HISS+SOC predicts that the Ba2 Sn1 Te3(11-20) surface (space group P-3m1) (7.1 Å thick layer) has an ionisation energy of 3.9 eV.

MACE-MPA-0 (machine-learned potential) predicts that Ag1 Au2 Cu1 Ga4 O8 (space group C2/m) has a bulk elastic modulus of 125 GPa.

HSE06 gives Al1 As1 Ga3 P3 (space group Pm) a calculated bandgap of 2.0 eV.

MACE-MPA-0 (machine-learned potential) gives ScNbO4 (space group C2/m) (remark: without LO-TO splitting) a highest optical phonon frequency at Γ of 839 cm⁻¹.

LDA predicts that Mo3Co (space group Pm-3n) has an electronic DOS in a window of about ±0.4 eV centered on the Fermi energy of 1.254 states/eV per atom, a degree of spin polarisation around EF of -9.79 % and a maximum site-projected spin moment of 0.729 μB.

r2SCAN predicts that a neutral Ta vacancy in C1 Pd1 Ta2 (space group R-3m) (28-atom supercell) has an average outward displacement of the defect's nearest neighbors of 0.022 Å and a largest displacement of a host atom of 0.244 Å.

PBEsol predicts that a neutral Pt-on-Pd antisite defect in Fe1 Ni5 Pd1 Pt1 (space group Pmmm) (32-atom cell, chemical potentials of the pure elements) has an E_form of -0.3 eV.

r²SCAN+D3(BJ) gives TiTe (space group P4/nmm) a lattice parameter along the a axis of 3.563 Å, a unit-cell edge length c of 7.005 Å, a density of 6.555 g/cm^3, an average nearest-neighbor distance ⟨dNN⟩ of 2.801 Å and a mean separation ⟨d⟩ between tellurium and its 5 closest neighbors of 2.807 Å.